DFT results

With MACE-MPA-0 (machine-learned potential), we obtain for α-Sr2VO4 in No. 139 (ε_biax = -1.5% in the (100) plane, all other strains zero) a strain energy E_s of 5.343 meV atom⁻¹ and a ⟨σ_∥⟩ (tension positive) of -4.342 GPa.

With DFT (PBEsol), we obtain for La4Ag5Au in No. 38 a V/N of 25 A^3/atom.

With HSE06 hybrid DFT, we obtain for CuGa2Te4 in No. 42 an electronic DOS in a window of about ±0.4 eV centered on the Fermi energy of 0.385 states/eV per atom.

With MS2, we obtain for Ba2CdO3 in I4/mmm (remark: doubtful: it includes the strain energy of another functional's geometry) a formation enthalpy of -2.0 eV/atom.

With DD-RSH-CAM, we obtain for Cs2K2HfSe4 in No. 21 a computed minimum direct band gap of 4.575 eV.

Calculations on Sr2UCu2S5 in No. 12 ([001] axis strained uniaxially by +2%) with DFT (PBEsol) yield a unit cell dimension a of 12.84 Å, a b-axis lattice constant of 3.889 Å, a lattice parameter c of 9.348 Å, a mass density of 5.579 g/cm^3, a ⟨d_NN⟩ of 2.463 Å and a minimum first-shell coordination distance d_min of U of 2.649 Å.

With PET-OMat-S (machine-learned potential), we obtain for FeRh2Zn in P4/mmm a V/N of 14 A^3/atom.

Calculations on CF3I in No. 64 (pressurized to 1.5 GPa) with r2SCAN+D3(BJ) yield a V/N of 18 A^3/atom.